Simulation summary

| formula | symmetry | system | functional | remark | result |
|---|---|---|---|---|---|
| IrAg2CuAl4 | P3m1, no. 156 | (11-20) surface plane, slab thickness = 4.2 Å | r2SCAN+SOC | - | work function Φ 4.5 eV |
| AgAlS2 | R-3m, no. 166 | (10-10) surface plane, slab thickness = 10.1 Å | r2SCAN | - | electron affinity (EA) 5.5 eV |
| Sr2Ag3ZnAl4 | P-4m2, no. 115 | - | HSE06 | - | bulk modulus K 58 GPa |
| BaSrNi2O6 | P-6m2, no. 187 | - | r2SCAN | - | atomic volume 13 Å^3/atom |
| PtVMoSe6 | - | atomically thin sheet | optB86b-vdW | - | density of states within about 0.4 eV of the Fermi energy 0.447 states/eV per atom |
| In7GaP5As3 | P3m1, no. 156 | neutral P vacancy defect (VP) (site 3 of 5), periodic cell with 48 atoms | HLE17 | - | highest spin magnetic moment among all atomic sites 0.096 μB |
| UScS3 | Cmcm, no. 63 | Sb-on-S substitution (SbS) (site 1 of 2), dopant: Sb, 5.56% | PBEsol | - | density of states within about 0.4 eV of the Fermi energy 1.303 states/eV per atom; spin polarization ratio near the Fermi energy 80.21 %; total spin magnetic moment of the cell 13.98 μB; highest spin magnetic moment among all atomic sites 2.019 μB |
| VMo4Si3 | - | slab model of the (101) surface, thickness: approx. 11 Å, indexing: ordered cell | HISS | - | density of states within about 0.2 eV of the Fermi energy 0.512 states/eV per atom |
| CsRb3Li4Si2O8 | P1, no. 1 | - | SevenNet-0+D3(BJ) (machine-learned potential) | - | polycrystalline shear modulus in the Voigt-Reuss-Hill approximation 23.47 GPa; Young's modulus E in the Hill approximation 60.66 GPa; maximum zone-centre phonon frequency ω_max of the modelled cell 939.1 1/cm; energy of mixing ΔE_mix (reference states: Rb2Li2SiO4 and Cs2Li2SiO4, both in space group P-1) -1.116 meV per atom; isotropic Poisson ratio (VRH) 0.292; isotropic aggregate V_P 4.589 km s⁻¹ |
| Cd2Ge2PBi2As | C2, no. 5 | - | r2SCAN | doubtful: it includes the strain energy of another functional's geometry | energy of mixing ΔE_mix (reference states: Cd2Ge2PAs3 and Cd2Ge2PBi3, both in space group C2) 37.81 meV per atom |
| anti-ThCr2Si2-type La2BiO2 | - | Nb-on-Bi substitution (NbBi), substitution level 1/5 | vdW-DF3-opt1 | doubtful: it includes the strain energy of another functional's geometry | ΔE_sub 5.2 eV |
| β-Ge3N4 | P6_3/m, no. 176 | Be-on-Ge substitution (BeGe), substitution level 1/18 | r2SCAN+rVV10 | doubtful: it includes the strain energy of another functional's geometry | ΔE_sub 1.4 eV |
| ThCd2 | P6/mmm, no. 191 | (11-20) surface plane, slab thickness = 7.5 Å | HISS | - | calculated E_g 0.0 eV |
| GaAl4As2Sb3 | Cm, no. 8 | - | PBEsol | - | formation energy -0.2 eV atom⁻¹ |
| Cu2CdSiS4 | Pmn21 | Se substituting for S (site 1 of 3), 1 in 16 | HSE06 | doubtful: it includes the strain energy of another functional's geometry | ΔE_sub 0.3 eV |
| CaMgCu | P4/nmm, no. 129 | - | PBEsol | - | formation energy -0.1 eV atom⁻¹ |